First-principles data

[HSE06 ΔSCF on r2SCAN+rVV10 geometries] β-Ga2O3 (010) surface without adsorbates, Hf atom (bonded to 4 N, and to 2 O of the surface) of intact adsorbed Hf(NMe2)4, surface coverage 0.73 nm⁻² (remark: its lab check passed, but had no case like this; the surface is metastable, as it has a lower form; partly dissociated, with a bond stretched by over 18%; its calibration, in a metal, may not carry over; a bond of the surface opens; less sure for a transition metal in a compound): core-level Hf 4f7/2 binding energy (from the vacuum level of the adsorbate-free surface, calibrated to one measured line) = 22.34 eV
[DFT (r2SCAN)] hexagonal tantalum nitride (P-62m, no. 189), one Br atom captured by the N monovacancy, Br adjacent to 5 Ta and 6 N: shortest Br-Ta distance = 2.30 Å, shortest Br-N distance = 2.79 Å, distance of Br from the nearest ideal N site (a vacated one) = 0.20 Å
[DFT (r2SCAN)] an O vacancy with added 2 H near the interface of amorphous HfO2 on amorphous SiO2, 5.5 Å into the amorphous SiO2 from interface 1 (remark: one site in one model; the passivant doesn't stay bonded at the defect; its depth differs with its charge; not checked against measurements): binding energy (positive if bound) relative to 2 free H atoms (charge +2 before and after) = 7.15 eV, binding energy (positive if bound) relative to 2 free H atoms (Fermi level at the VBM of amorphous HfO2) = 7.15 eV
[rev-vdW-DF2] iridium(111) carrying a quarter monolayer of oxygen in fcc hollows, (2×2), band of the wag of CH2 bonded to C and Ir (one mode per cell) at the reacting site after the step Pt(MeCp)Me3 → C9H15Pt* + H* (Pt(MeCp)Me3 dissociates at a C-H bond of the ring's methyl), cell covering 1.0 square nanometres (remark: such values missed their lab check in r2SCAN+rVV10; the product may have lower forms): harmonic wavenumber = 1091 cm-1